Simulation summary

| crystal | symmetry | case | theory | result |
|---|---|---|---|---|
| NpAlLaO6 | P-31c | - | r2SCAN | m(Np) 1.02 Bohr magnetons; m(O) -0.04 Bohr magnetons |
| Tb2CuS2O12H4 | P21/c | - | r2SCAN | elastic shear modulus 37.9 GPa; tensile modulus 98.3 GPa; Poisson's ratio σ 0.30; calculated density 4.80 g/cm3; bulk modulus 78.9 GPa; universal elastic anisotropy (AU) 0.52 |
| 21R hexagonal perovskite Mn5Ca2Ba7O20 | - | - | r2SCAN+U | conduction-band effective mass 4.20 m_e |
| NiFe | C2/m | - | r2SCAN | imaginary dielectric function ε2 (interband only) at 0.5 eV 40; imaginary dielectric function ε2 (interband only) at 0.75 eV 28; imaginary dielectric function ε2 (interband only) at 1 eV 24; imaginary dielectric function ε2 (interband only) at 1.25 eV 27; imaginary dielectric function ε2 (interband only) at 1.5 eV 27; imaginary dielectric function ε2 (interband only) at 2 eV 22 |
| Pt7ScBa2As3 | I-4m2 | - | r2SCAN | reflectivity at 450 nm 45 %; reflectivity at 550 nm 45 %; reflectivity at 633 nm 53 %; reflectivity at 650 nm 54 % |
| ZnRhY | Pnma | - | r2SCAN | imaginary dielectric function ε2 (interband only) at 3 eV 15; imaginary dielectric function ε2 (interband only) at 5 eV 5.4 |
| GaCoV4C2 | P-6m2 | - | r2SCAN | formation enthalpy -0.4 eV/atom |
| Ta4W3 | Cm | - | r2SCAN | reflectivity at 450 nm 50 %; reflectivity at 550 nm 53 %; reflectivity at 633 nm 54 %; reflectivity at 650 nm 54 % |
| MgCuRb2Cl5 | Cmc21 | - | r2SCAN+rVV10 | mean atoms-in-molecules (AIM) basin volume for Rb 26.4 Å3; mean atoms-in-molecules (AIM) basin volume for Cu 16.4 Å3; mean atoms-in-molecules (AIM) basin volume for Mg 5.7 Å3; mean atoms-in-molecules (AIM) basin volume for Cl 31.6 Å3 |
| Rh4VGe2 | R-3m | - | r2SCAN | plasma energy 2.10 eV; r.m.s. Fermi speed 3.24 ×10⁵ m/s; ρ0 × λ 38.2 ×10⁻¹⁶ Ω m²; min. plasma freq. 2.00 eV; largest intraband plasma frequency 2.15 eV; electrical resistivity times electron mean free path (ρ·λ) for transport along the best axis 36.4 ×10⁻¹⁶ Ω m² |
| VMnRuAl | P4mm | 99Ru Mössbauer spectrum | r2SCAN | Ru Mössbauer isomer shift with respect to ruthenium metal -0.19 mm/s; e²qQ for Ru -0.30 mm/s; electric field gradient Vzz at Ru -3.93 ×10²¹ V/m²; η of the EFG at Ru 0.00 |
| CaYPtSi3 | Imm2 | - | r2SCAN | cell volume per atom 20 Å^3/atom |
| MnNb3P6O24 | P1 | - | r2SCAN+U shifted to the HSE06 gap | direct absorption edge (α = 1 μm⁻¹) 3.09 eV; calculated energy difference ΔE (absorption onset minus band gap) 0.10 eV; direct absorption edge (α = 10 μm⁻¹) 5.21 eV; direct absorption coefficient at 589 nm 0.00 per μm; photovoltaic efficiency limit of a 0.5 μm film from direct optical transitions 0.7 % |
| In3ZnAsSe4 | P1 | - | r2SCAN + SOC | r2SCAN band gap with spin-orbit coupling 1.18 eV |
| ZrICl2 | Cmcm | - | HSE06 | calculated electronic band gap 0.9 eV |
| AlSbO4 | Pnc2 | Sb-121 Moessbauer spectrometry | r2SCAN | Sb IS vs. InSb 8.41 mm/s; e²qQ for Sb 5.38 mm/s; electric field gradient Vzz at Sb -12.3 ×10²¹ V/m²; η of the EFG at Sb 0.38 |
| SnBi2Tl2O6 | P-3 | - | r2SCAN+rVV10 | formation enthalpy -1.3 eV/atom |
| RhMg4Ca | Pmma | - | r2SCAN | plasma energy 4.24 eV; r.m.s. Fermi speed 5.29 ×10⁵ m/s; ρ0 × λ 16.0 ×10⁻¹⁶ Ω m²; min. plasma freq. 3.76 eV; largest intraband plasma frequency 4.54 eV; electrical resistivity times electron mean free path (ρ·λ) for transport along the best axis 14.0 ×10⁻¹⁶ Ω m² |
| Y2PtGa2 | C2/m | - | r2SCAN | ratio of absorption cross-section to particle volume for a small sphere suspended in water at wavelengths of 400 to 700 nm 21 μm²/μm³; ratio of absorption cross-section to particle volume for a small sphere suspended in water at wavelengths of 700 to 1350 nm 6.0 μm²/μm³ |
| CoHfSc2 | Cmcm | - | r2SCAN | minimum hafnium–cobalt bond distance d_min 2.50 Å; minimum scandium–cobalt bond distance d_min 2.63 Å |
| Tb2Na3SbTe6 | C2/m | - | r2SCAN+rVV10 | formation enthalpy -1.2 eV/atom |
| Ba11P10 | Immm | - | r2SCAN + SOC | VB spin splitting 0.00 meV; linear-in-k valence-band spin-splitting parameter 0.00 eV Å; magnitude of the conduction-band spin splitting 0.00 meV; spin-splitting coefficient αCB 0.00 eV Å |
| ZrOSe | P4/nmm | - | HSE06 | calculated electronic band gap 1.4 eV |
| PdRb2CsF5 | P4/mbm | - | r2SCAN | electron occupation of the 5p subshell per cesium atom 5.9; Cs 5p-band center vs. VBM (occupied states) -6.38 eV; electron occupation of the 4p subshell per rubidium atom 6.0; Rb 4p-band center vs. VBM (occupied states) -8.38 eV; electron occupation of the 4d subshell per palladium atom 8.4; Pd 4d-band center vs. VBM (occupied states) -1.10 eV |